DFT results

Crystal & Symmetry & Case & Method & Remark & Isotropic ¹¹⁹Sn hyperfine coupling a [MHz] & Axial ¹¹⁹Sn hyperfine coupling b (A∥ = a + 2b) [MHz] \\
\hline
rutile SnO2 & P42/mnm & In on Sn's site next to N on O's site, charge +3, spin 1/2, about C1 symmetry, nucleus: Sn with 6 O at 2.02 to 2.35 Å, 3.38 Å from the atom with the most spin & PBEsol on HSE06 geometries & the isotropic part lacks core polarization & -92.9 & -3.50 \\